First-principles data

InGaAlN3 (P2_1) was studied in PBE0@PBE, where its calculated lowest direct bandgap equals 3.521 eV.